With HSE06, we obtain for the neutral lanthanum vacancy in CaLa2Si2 [#127] (30-atom supercell, referenced to the pure elements) (remark: doubtful: it includes the strain energy of another functional's geometry) a defect formation enthalpy ΔH_f of 3.75 eV.
With MACE-MPA-0 (machine-learned potential), we obtain for a neutral bismuth-on-indium antisite (next to 4 Ag, 3 Bi and 8 In) in Ag2BiIn3 [#42] (36-atom supercell, referenced to the pure elements) a defect formation enthalpy ΔH_f of 0.24 eV.
Calculations on the neutral rubidium vacancy in C2O6RbTl [#148] (40-atom supercell, referenced to the pure elements) with HSE06 (remark: doubtful: it includes the strain energy of another functional's geometry) yield a defect formation enthalpy ΔH_f of 5.85 eV.
Calculations on a neutral tantalum-on-copper antisite in CuIr2Ta [#139] (32-atom supercell, referenced to the pure elements) with r²SCAN+rVV10 yield a defect formation enthalpy ΔH_f of -0.87 eV.
With GGA-PBEsol, we obtain for the neutral aluminum vacancy in Al2La3O9Ti [#65] (30-atom supercell, referenced to the pure elements) a defect formation enthalpy ΔH_f of 5.92 eV.
Calculations on the neutral platinum self-interstitial in 1T-PtSe2 (Se-rich limit, 27-atom supercell) with rVV10 yield a defect formation enthalpy ΔH_f of 2.95 eV.
Calculations on a neutral Al vacancy (site 1 of 4) in Al7P2As5 [I-4m2] (70-atom cell, from the pure elements) with MACE-MPA-0 (machine-learned potential) yield a defect formation enthalpy ΔH_f of 3.46 eV.
With GGA-PBEsol, we obtain for the neutral nickel vacancy in AuNiV2 [#123] (32-atom supercell, referenced to the pure elements) a defect formation enthalpy ΔH_f of 2.12 eV.
Calculations on a neutral arsenic-on-phosphorus antisite in As2Ga4PSb [#38] (32-atom supercell, referenced to the pure elements) with GGA-PBEsol yield a defect formation enthalpy ΔH_f of 0.04 eV.
Calculations on the neutral zinc vacancy (12-fold site) in Pd4YZn8 [#12] (26-atom supercell, referenced to the pure elements) with GGA-PBEsol yield a defect formation enthalpy ΔH_f of 1.46 eV.
With LDA, we obtain for a neutral Ti vacancy (site 3 of 5) in Ti12InSn3 [Pmmm] (32-atom cell, from the pure elements) (remark: doubtful: it includes the strain energy of another functional's geometry) a defect formation enthalpy ΔH_f of 2.19 eV.
Calculations on a neutral P-on-Si antisite in a sheet of SiP (64-atom cell, P-rich) with GGA-PBEsol yield a defect formation enthalpy ΔH_f of 1.02 eV.
With GGA-PBEsol, we obtain for the neutral antimony vacancy (5-fold site) in IrRh4Sb3Sr2 [#115] (30-atom supercell, referenced to the pure elements) a defect formation enthalpy ΔH_f of 3.88 eV.
With MACE-MPA-0 (machine-learned potential), we obtain for a neutral niobium-on-scandium antisite in NbO12Sc6 [#148] (38-atom supercell, referenced to the pure elements) a defect formation enthalpy ΔH_f of -0.85 eV.
Calculations on the neutral gold vacancy (next to 6 Au and 8 Sc) in Au3GeSc4 [#166] (32-atom supercell, referenced to the pure elements) with GGA-PBEsol yield a defect formation enthalpy ΔH_f of 2.18 eV.
With LDA, we obtain for the neutral iron vacancy (12-fold site) in Fe6P4Zr [#187] (33-atom supercell, referenced to the pure elements) (remark: doubtful: it includes the strain energy of another functional's geometry) a defect formation enthalpy ΔH_f of 1.76 eV.
With PET-OMAD-S (machine-learned potential), we obtain for the neutral sulfur vacancy (4-fold site) in In5S8 [#119] (S-rich limit, 26-atom supercell) a defect formation enthalpy ΔH_f of -0.87 eV.
With GGA-PBEsol, we obtain for a neutral In vacancy in MgIn2Se4 [P-42m] (28-atom cell, from the pure elements) a defect formation enthalpy ΔH_f of 3.40 eV.
With HSE06, we obtain for a neutral F vacancy (site 3 of 3) in TiGaF5 [C2/c] (28-atom cell, from the pure elements) (remark: doubtful: it includes the strain energy of another functional's geometry) a defect formation enthalpy ΔH_f of 4.18 eV.
Calculations on the neutral platinum vacancy (13-fold site) in B2CaPt8Sr [#162] (36-atom supercell, referenced to the pure elements) with PET-OMAD-S (machine-learned potential) yield a defect formation enthalpy ΔH_f of 1.88 eV.
With r²SCAN+D3(BJ), we obtain for the neutral tantalum self-interstitial in S4TaZr [#10] (24-atom supercell, referenced to the pure elements) a defect formation enthalpy ΔH_f of -0.29 eV.
Calculations on a neutral indium-on-ruthenium antisite in In2RuY6 [#189] (54-atom supercell, referenced to the pure elements) with HSE06 (remark: doubtful: it includes the strain energy of another functional's geometry) yield a defect formation enthalpy ΔH_f of 0.34 eV.
With r²SCAN, we obtain for a neutral Co-on-Ga antisite in Co3Ga3Ge [R-3m] (28-atom cell, from the pure elements) a defect formation enthalpy ΔH_f of 0.48 eV.
With r²SCAN, we obtain for the neutral francium vacancy (7-fold site) in Fr2Se3 [#9] (Se-rich limit, 30-atom supercell) a defect formation enthalpy ΔH_f of 0.52 eV.
With r²SCAN, we obtain for a neutral vanadium-on-ruthenium antisite (site 1 of 2) in Ru6VW [#187] (24-atom supercell, referenced to the pure elements) a defect formation enthalpy ΔH_f of -0.35 eV.
With LDA, we obtain for the neutral aluminum vacancy in AlLa2Si [#26] (32-atom supercell, referenced to the pure elements) (remark: doubtful: it includes the strain energy of another functional's geometry) a defect formation enthalpy ΔH_f of 1.90 eV.
With r²SCAN, we obtain for the neutral hafnium vacancy in HfN [#194] (Hf-rich limit, 36-atom supercell) a defect formation enthalpy ΔH_f of 3.56 eV.
With HSE06, we obtain for the neutral manganese vacancy (site 1 of 2) in CrGeMn2S6 [#146] (30-atom supercell, referenced to the pure elements) (remark: doubtful: it includes the strain energy of another functional's geometry) a defect formation enthalpy ΔH_f of 2.76 eV.
With MACE-MPA-0 (machine-learned potential), we obtain for a neutral Al vacancy (14-fold site) in Ru3CoRh2Al6 [Cmmm] (36-atom cell, from the pure elements) a defect formation enthalpy ΔH_f of 3.82 eV.
With r²SCAN+D3(BJ)-ATM, we obtain for the neutral antimony self-interstitial in AlAs2Ga3Sb2 [#6] (32-atom supercell, referenced to the pure elements) (remark: doubtful) a defect formation enthalpy ΔH_f of 3.14 eV.
With PET-OMat-S (machine-learned potential), we obtain for a neutral Ni vacancy (site 1 of 2) in RhCo2Ni3Al6 [P4/mmm] (48-atom cell, from the pure elements) a defect formation enthalpy ΔH_f of 1.20 eV.
Calculations on a neutral Ni vacancy in Fe2Pd9Ni [P4/mmm] (48-atom cell, from the pure elements) with r²SCAN yield a defect formation enthalpy ΔH_f of 0.92 eV.